LDA on r²SCAN+rVV10 geometries run on a free-standing (112) film of 4 cation layers cut from tetragonal (P42/nmc) ZrO2, indexed on a 3.6 × 3.6 × 5.2 Å cell, bare (remark: not checked against measurements) finished: parent-crystal ΔE vs. bulk monoclinic (P21/c) = 54.7 meV per cation
one-shot HSE06 on r²SCAN+rVV10 orbitals and geometries run on substrate-free Hf₀.₅Zr₀.₅O₂ film 6 cation layers thick, cut parallel to the (110) plane of the tetragonal P42/nmc crystal, indexed on a 3.6 × 3.6 × 5.2 Å cell, Hf and Zr in alternate planes, with 1 × (O replaced by NH) on each face per 26 Å² cell (remark: not checked against measurements) finished: parent-crystal ΔE vs. bulk monoclinic (P21/c) = 125.9 meV per cation
r²SCAN+rVV10 run on substrate-free HfO₂ film 6 cation layers thick, cut parallel to the (110) plane of the tetragonal P42/nmc crystal, indexed on a 3.6 × 3.6 × 5.2 Å cell, with 2 × (O replaced by NH) on each face per 26 Å² cell (remark: not checked against measurements) finished: parent-crystal ΔE vs. bulk monoclinic (P21/c) = 127.8 meV per cation